{"compound": "monoclinic HfO2", "space_group": "P21/c", "system": "interstitial Rh, net spin 0 μB at charge +1 and 1 μB at charge 0", "method": "r²SCAN", "remark": "one charge is never the lowest (negative U); this method missed its lab check", "(0/+) level relative to the valence band maximum [eV]": 3.60, "donor ionization energy (0/+) [eV]": 0.98}
{"compound": "4H-silicon carbide", "system": "interstitial Si (Si_i), overall spin moment 0 μB when the defect charge is +4, 1 μB when it is +3, metastable arrangement when it is +3", "method": "HSE", "remark": "one charge is never the lowest (negative U); an unsure charge correction", "(3+/4+) level relative to the valence band maximum [eV]": 1.80, "(3+/4+) level's depth below the conduction band minimum [eV]": 1.34}